{"compound": "orthorhombic CdCuKS2", "space_group": "Cmme, no. 67", "method": "PBEsol", "electron effective mass m* [mₑ]": 0.39}
{"compound": "LiLuS2", "space_group": "I41/amd", "method": "SCAN", "electron effective mass m* [mₑ]": 0.36}